Calculated properties

formula & symmetry & case & theory & formation energy per atom [eV/atom] & expt. \\
\hline
ordered SnS$_{0.5}$Se$_{1.5}$ & C2, monoclinic & - & PBEsol & -0.28 & - \\
δ-hafnium(II) hydride & - & - & rSCAN & -0.55 & HfH2 (I4/mmm): formation enthalpy -133 kJ/mol (298 K) \\
ordered Al$_{0.5}$Ga$_{0.5}$As & Cm, monoclinic & Cm order with 50% unlike pairs & PBEsol & -0.36 & - \\
Sm2PtNiP2 & Pmc21 & - & PBE & -1.27 & - \\